First-principles data

## tetragonal Mo4Sc3 (space group #139), (100) face, thickness t = 7.9 Å
AM05 results
computed electronic band gap: 0.00 eV

## monoclinic TlHClBr (space group #8), (010) face, thickness t = 7.5 Å
HISS results
IP: 6.94 eV

## orthorhombic Cu2ScSi (space group #63), (001) face, thickness t = 6.3 Å
WC results
D(E) averaged from about 0.2 eV below to about 0.2 eV above EF: 0.606 states/eV per atom

## hexagonal Al6ZrSc2 (space group #191), (10-10) face, thickness t = 13.3 Å
HSE06 hybrid DFT results
computed electronic band gap: 0.00 eV

## hexagonal Co3RuTa2 (space group #194), neutral vacant Co site, supercell of 36 atoms
r2SCAN meta-GGA results
D(E) averaged from about 0.4 eV below to about 0.4 eV above EF: 1.086 states/eV per atom
spin polarisation near the Fermi level: -11.92 %
total spin moment ms of the cell: 24.52 μ_B
highest spin magnetic moment among all atomic sites: 1.711 μ_B

## BaAu2O2 (space group Fddd), La substituting for Ba, 1 in 6
DFT (PBEsol) results
computed largest eigenvalue gap in the neighborhood of the Fermi level: 1.337 eV
computed energy of the lowest unoccupied state relative to the highest occupied state: 0.000 eV

## tetragonal ZnSr4 (space group #87), (101) face, thickness t = 7.5 Å
BEEF-vdW results
WF: 2.64 eV

## Hf2CuSi4 (space group Cmcm), (001) surface, 9.1 Å film
HISS results
D(E) averaged from about 0.2 eV below to about 0.2 eV above EF: 0.337 states/eV per atom